First-principles data

DFT-LDA gives LuSbI6 (C2) a calculated largest spacing between adjacent energy levels near the Fermi level of 2.331 eV and a calculated energy gap between occupied and unoccupied states of 2.331 eV.
rVV10 gives a 2D slab of InSb5Se4Te5 (No. 8) (2L) a calculated band gap E_g of 0.3 eV.
r2SCAN meta-GGA predicts that AlCu5(10-10) surface (No. 189) (3.8 Å slab) has a D(E) averaged from about 0.2 eV below to about 0.2 eV above E_F of 0.336 states/eV per atom.
SevenNet-0 (machine-learned potential) gives CoMgO6Y2(11-20) surface (No. 148) (10.8 Å slab) a specific surface energy of 0.8 J m⁻².